We ran HSE on substitutional Nb on the Ta site (site 1 of 2) in rhombohedral C₃HfMoTa₂ (R3m) (1 of 8 replaced) and found that its substitution energy is 0.17 eV. We ran HSE on substitutional Au on the Ag site in orthorhombic AgCuLa₂ (Pmn2₁) (1 of 8 replaced) and found that its substitution energy is -1.21 eV. When substitutional Mn on the Al site in tetragonal Al₂Ru (I4/mmm) (1 of 32 replaced) is calculated with GGA-PBEsol, the substitution energy is 1.57 eV. When substitutional Ti on the Sc site in rhombohedral Au₄MgSc₂Sr (R3̄m) (1 of 8 replaced) is calculated with GGA-PBEsol, the substitution energy is 1.00 eV. We ran r²SCAN on substitutional Hf on the Pd site in B2 AlPd (1 of 16 replaced) (remark: doubtful) and found that its substitution energy is 2.38 eV. When K substituting for Eu in EuPt4In (F-43m) (1 in 4) is calculated with MACE-MPA-0 (machine-learned potential), the substitution energy is 2.82 eV. We ran r²SCAN on substitutional In on the Pd site (10-fold site) in monoclinic As₄Hf₂Ni₂Pd₂V (Pm) (1 of 6 replaced) and found that its substitution energy is 2.21 eV. We ran GGA-PBEsol on Pd substituting for Ru in RuO2 (Pa-3) (1 in 8) and found that its substitution energy is 1.61 eV. We ran r2SCAN+SOC on In substituting for Ir in IrCoGe4 (P4/mmm) (1 in 4) (remark: doubtful: it includes the strain energy of another functional's geometry) and found that its substitution energy is 2.02 eV. When V substituting for Al (11-fold site) in Cu2Al3 (P-3m1) (1 in 18) is calculated with r²SCAN (remark: doubtful), the substitution energy is 0.54 eV. We ran PET-OMAD-S (machine-learned potential) on substitutional Se on the Sb site (site 2 of 4) in triclinic Al₂GaPSb₂ (P1) (1 of 8 replaced) and found that its substitution energy is -1.01 eV. When Pa substituting for U in Ba3UAgS6 (R-3c) (1 in 4) is calculated with SevenNet-0 (machine-learned potential), the substitution energy is -0.85 eV. When substitutional Hf on the Y site in perovskite GaO₃Y (1 of 8 replaced) is calculated with HSE (remark: doubtful: it includes the strain energy of another functional's geometry), the substitution energy is 3.20 eV. We ran rev-vdW-DF2 on substitutional Ga on the Sn site (8-fold site) in tetragonal AgSn₅Sr₂ (I4mm) (1 of 20 replaced) (remark: doubtful: it includes the strain energy of another functional's geometry) and found that its substitution energy is 0.15 eV. When substitutional Se on the O site in cubic Ba₂O₆SnZr (Fm3̄m) (1 of 24 replaced) is calculated with r²SCAN, the substitution energy is 5.54 eV. We ran r2SCAN+D3(BJ)-ATM on substitutional Ge on the Ga site in cubic Ga₂La₅Ru₃ (I2₁3) (1 of 8 replaced) and found that its substitution energy is -0.36 eV.